Simulation summary

Calculations on a slab model of the (001) surface of indium orthotantalate (thickness ≈ 8 Å, Te substituted for the outermost O) with HSE06@PBE yield an EA of 4.3 eV.
Calculations on the (001) surface of cubic Na3SbSe4 (space group I-43m) (14.8 Å film) with r²SCAN+D4 yield an EA of 4.5 eV.
Calculations on a (100)-oriented surface of monoclinic Mg5CdO6 (space group C2/m) (13.9 Å thick film) with DFT-r2SCAN yield an EA of 3.0 eV.
Calculations on a (001)-oriented surface of monoclinic ordered Hf0.5Ti0.5O2 (space group P2/c) (10.1 Å thick film) with DFT-PBE yield an EA of 3.8 eV.
With PBE+D3(BJ), we obtain for a 2D slab of P-aurous bromide (1 monolayer) an EA of 3.4 eV.
With DFT-PBEsol, we obtain for a (0001)-oriented surface of β-tritin tetranitride (space group P6_3/m) (5.2 Å thick film) an EA of 5.7 eV.
With DFT-PBEsol, we obtain for a (010)-oriented surface of thenardite (disodium sulfate) (space group Fddd) (7.3 Å thick film) an EA of 2.0 eV.
Calculations on a (10-10)-oriented surface of wurtzite Si0.5Ge0.5 (H-capped slab of thickness 3.4 Å) with PBE0@PBE yield an EA of 2.7 eV.
Calculations on a (100)-oriented surface of orthorhombic In4GaP2As3 (space group Imm2) (4.2 Å thick film) with DFT-PBE yield an EA of 3.9 eV.
With DFT-PBE, we obtain for the (11-20) surface of MgZnO2 (space group R-3m) (7.5 Å film) an EA of 4.0 eV.
Calculations on a 2D slab of monoclinic ordered Cd0.5Zn0.5Cl2 (space group C2/m) (1 monolayer) with PBE+D3(BJ) yield an EA of 3.7 eV.
Calculations on a 2D slab of Sn8Te3SSe4 with DFT-PBE yield an EA of 3.4 eV.
With HSE03, we obtain for a (11-20)-oriented surface of trigonal GeSi2 (space group P3m1) (H-capped slab of thickness 3.9 Å) an EA of 2.7 eV.
Calculations on a (101)-oriented surface of tetragonal hafnium(IV) oxide (space group P4_2/nmc) (8.8 Å thick film) with PBE0@PBE yield an EA of 1.5 eV. Measurements on HfO2 (phase not stated) find an electron affinity of 2.7 eV.
Calculations on a sheet of WMoSTe3 (space group Pmc21) (1 layer) with DFT-PBEsol (remark: doubtful) yield an EA of 3.6 eV.
With HSEsol, we obtain for a 2D slab of Ge4H (Br substitution at the outermost H sites) an EA of 5.1 eV.
Calculations on a (100)-oriented surface of tetragonal Mg2SnSiN4 (space group I-4) (9.4 Å thick film) with DFT-PBEsol yield an EA of 5.1 eV.
Calculations on a (11-20)-oriented surface of rhombohedral ordered CdS0.6Se0.4 (space group R3m) (6.4 Å thick film) with revPBE+D3 yield an EA of 3.8 eV.
With r²SCAN+D3(BJ), we obtain for a 2D slab of orthorhombic CdSn5O6 (space group Pmm2) (2 monolayers) (remark: doubtful) an EA of 3.2 eV.
Calculations on a (11-20)-oriented surface of rhombohedral ordered PbSe0.5Te0.5 (space group R-3m) (4.4 Å thick film) with HSE03 yield an EA of 3.3 eV.
Calculations on a (010)-oriented surface of M'-yttrium orthotantalate (16.3 Å thick film) with DFT-PBEsol yield an EA of 3.5 eV.
Calculations on a (010)-oriented surface of monoclinic ordered LiCl0.75Br0.25 (space group C2/m) (9.1 Å thick film) with DFT (LDA) yield an EA of 2.0 eV.
Calculations on a (110)-oriented surface of tetragonal YSc3InN5 (space group I4mm) (6.9 Å thick film) with DFT-r2SCAN yield an EA of 2.4 eV.
With DFT-PBEsol, we obtain for a (100)-oriented surface of monoclinic Ga6P5As (space group C2) (17.6 Å thick film) an EA of 4.3 eV.
With DFT (LDA), we obtain for a 2D slab of rhombohedral PbSb2Te4 (space group R-3m) (2 monolayers) an EA of 4.7 eV.
With DFT-PBEsol, we obtain for the (0001) surface of 4H-Ge (space group P63/mmc) (13.1 Å film, hydrogen-capped) an EA of 4.1 eV.
Calculations on a 2D slab of hexagonal indium(II) telluride (space group P6_3/mmc) (1 monolayer) with PBE+D3(BJ) yield an EA of 3.8 eV.
With DFT-HSE06, we obtain for a (11-20)-oriented surface of rhombohedral ordered ZnSe0.5Te0.5 (space group R3m) (6.2 Å thick film) an EA of 3.4 eV.
Calculations on a 2D slab of germanium(II) telluride with DFT-r2SCAN yield an EA of 3.3 eV.
Calculations on the (110) surface of CsCl-type CsI (space group Pm-3m) (12.7 Å film) with DFT-HSE06 yield an EA of 1.2 eV. As measured, CsI (Pm-3m) has an electron affinity of 0.1 eV.
With DFT-HSE06, we obtain for a 2D slab of WRe2S3Se3 (remark: doubtful) an EA of 4.1 eV.
With revPBE+D3, we obtain for a sheet of Sb4Se5S (space group Pmn21) (1 layer) (remark: doubtful) an EA of 4.3 eV.